When the surface reaction MoO₂Cl₂_ads → MoO₂Cl_ads + Cl_ads on Mo(110) with 7.1 × 10¹⁴ cm⁻² of preadsorbed CO (1.12 nm² cell) is calculated with r2SCAN+rVV10//rev-vdW-DF2 (remark: the same calculation in rev-vdW-DF2 missed its lab check on clean surfaces' barriers; it may split as it lands), the activation energy (E_a) relative to the adsorbed reactant state is 0.12 eV.

When an In atom (bonded to 5 O; to 6 O without the defect; 2.34 Å from the defect) at an O vacancy (charge +2; the missing O was bonded to 2 In and 2 Ga; nearest metals Ga at 2.2 Å, Ga at 2.3 Å, In at 2.3 Å, In at 2.4 Å and Ga at 3.6 Å) in amorphous In-Ga oxide (In:Ga = 3:1) is calculated with r²SCAN (remark: such values missed their lab check, which had only other elements; a learned potential made the glass), the ¹¹⁵In NQCC (C_Q) is 192 MHz and the EFG asymmetry parameter η is 0.46.